First-principles data

formula, case, theory, remark, result
"CoCp2 adsorbed on GaN(0001), with OH on three in four of the top Ga atoms and H2O on the rest", "coverage 0.95 per nm², intact", HSE06-D3//r2SCAN+rVV10, "not checked against measurements; the program warned about an electronic state; the gap nearly closes, so it's sensitive to the cell and method; the slab has an unscreened polarization field; the surface is metastable, as it has a lower form", adsorption energy (negative if bound) -0.52 eV
AlN(10-10) (clean surface), "surface N atom (bonded to 3 Al, and to C of the adsorbate; level with the adsorbate-free surface's top heavy atom; one of 2 alike) beside reacted hexafluoroacetylacetone (enol) (split into C5H2F5O2 (on Al and N) and F (on Al)), coverage = 1.08/nm2", r2SCAN+rVV10, other products may be lower, shortest bond length N-Al 1.86 Å; longest bond length N-Al 1.96 Å; bond length N-C (to the adsorbate) 1.46 Å
α-cristobalite SiO2(101) with 4.9 single Si-OH groups per nm², "reaction O-SiMe(OMe)2* + O3 → O-Si(OMe)2(OOOMe)* (oxidant's insertion; following O-H* + SiMe(OMe)3 → O-SiMe(OMe)2* + MeOH; the grafted Si is bonded to one O of the surface), 1.63 nm² surface cell", rev-vdW-DF2//r2SCAN+rVV10, not checked against measurements; a spin crossing wasn't calculated; one determinant describes ozone poorly; other bonds change too, activation barrier (from the adsorbed state) 1.00 eV; transition-state energy (relative to the separated reactants) 0.75 eV; reverse barrier 3.28 eV; overall barrier (largest rise from any state to a later one) 1.00 eV
"Si3H8* → SiH3SiH2SiH2* + H* on Si-terminated RhSi(011) (MnP type, b < a < c) with 10.1 F nm⁻² preadsorbed", surface cell area 1.58 nm², r2SCAN+rVV10//rev-vdW-DF2, "the same calculation in rev-vdW-DF2 missed its lab check on clean surfaces' barriers; the layer has a lower arrangement that the search missed; the surface itself rearranges; counts from the reactant's rearranged layer; may include a further rebuilding of the surface; a lower path, on which other bonds change too, may exist; the barrier may be too low, as DFT didn't follow the whole path; any barrier to entering the layer is left out; DFT didn't follow the whole path", energy of the transition state relative to the gas-phase reactant -0.98 eV